{"formula": "Al3 As2 In1 Sb2", "sg": "R3m, no. 160", "xc": "MACE-MPA-0+D3(BJ) (machine-learned potential)", "bulk modulus B0 [GPa]": 62}
{"formula": "N4 Ta2 Zr1", "sg": "Cmcm, no. 63", "xc": "MACE-MPA-0 (machine-learned potential)", "bulk modulus B0 [GPa]": 257}
{"formula": "In1 Ru1 Si1 Zr6", "sg": "P6̄, no. 174", "xc": "PBEsol", "bulk modulus B0 [GPa]": 119}
{"formula": "As2 Mg2 Pd3", "sg": "C2/m, no. 12", "xc": "MACE-MPA-0 (machine-learned potential)", "remark": "doubtful: it relaxed to a cell whose proportions differ from the given one's by over 8%", "bulk modulus B0 [GPa]": 84}
{"formula": "Al1 Co1 Nb1 Ni1", "sg": "F4̄3m, no. 216", "xc": "PET-OMat-S (machine-learned potential)", "bulk modulus B0 [GPa]": 188}
{"formula": "Al2 Lu3 Ru4 Sc3", "sg": "I4/mmm, no. 139", "xc": "PET-OMAD-S (machine-learned potential)", "bulk modulus B0 [GPa]": 108}
{"formula": "Y2ZnGa3", "sg": "P3m1", "xc": "PET-MAD-S 1.6 (machine-learned potential)", "bulk modulus B0 [GPa]": 70}
{"formula": "Ca2Ni6Cu3Ag", "sg": "Imm2", "xc": "PET-OMat-S (machine-learned potential)", "bulk modulus B0 [GPa]": 111}